First-principles data

V_O plus 2 N replacing 2 neighboring O, near the a-ZrO2/a-Al2O3 heterointerface, 0.1 Å into the a-Al2O3 from interface 1 by TASK (remark: one site in one model; the defect moves or rebonds away from this site; includes a wider rearrangement of the stack; the same calculation in HSE06 missed its lab check) -> defect level (0/-2) above EV of a-ZrO2 3.99 eV